Computed values

Formula & Symmetry & Case & Functional & Remark & Result \\
\hline
hexagonal La2O3 & P-3m1 & Si on La's site, charge 0, spin 1/2, about Cs symmetry, nucleus: La with 7 O at 2.33 to 2.84 Å, 3.8 Å from the atom with the most spin & HSE06 & this charge is never the stable one; probably depends on the cell's size & net spin on the atom (in its Voronoi cell) 0.116 electrons; net s spin on the atom (in its PAW sphere) 0.002 electrons; net p spin on the atom (in its PAW sphere) 0.004 electrons; net d spin on the atom (in its PAW sphere) 0.050 electrons; net f spin on the atom (in its PAW sphere) 0.008 electrons \\
chlorinated α-Al2O3(0001) surface: 5.1 terminal Cl per nm², 5.1 bridging OH per nm² & - & reaction O-H* + Si2Cl6 → O-Si(SiCl3)Cl2* + HCl (first ligand exchange; SiCl3 = trichlorosilyl), 1.37 nm² cell & RPBE//r2SCAN+rVV10 & r2SCAN+rVV10 missed its lab check on barriers & activation barrier (from the adsorbed state) 4.15 eV; transition-state energy (relative to the separated reactants) 4.45 eV; reverse barrier (from the adsorbed products) 0.89 eV; overall barrier (largest rise from any state to a later one, desorption included) 4.45 eV \\
a-InGaO (In:Ga = 1:2) & - & Ga atom (bonded to 4 O; 3.54 Å from the defect) at an O vacancy with one H 4.3 Å away (charge +1; as H on metal; the missing O was bonded to 1 In and 2 Ga; the metals nearest to the vacant site are Ga at 1.9 Å, In at 2.0 Å, Ga at 2.3 Å, In at 2.9 Å and Ga at 3.5 Å) & r2SCAN & such values missed their lab check; a learned potential made the glass & quadrupole coupling C_Q of ⁷¹Ga 12.6 MHz; field-gradient asymmetry η 0.82 \\
SiO2(101) (α-cristobalite, single SiOH: 4.9 nm⁻²) & - & surface O atom (bonded to Si, and to V of the adsorbate; 0.3 Å below the adsorbate-free surface's top heavy atom) beside the adsorbed product of the step O-V(NMe2)3* + H2O → O-V(NMe2)2(OH)* + HNMe2 (earlier: V(NMe2)4 binds at O-H and loses NMe2 as HNMe2), coverage 0.61 per nm² & r2SCAN+rVV10 & the product may have lower forms & bond length O-Si 1.61 Å; bond length O-V (to the adsorbate) 1.81 Å \\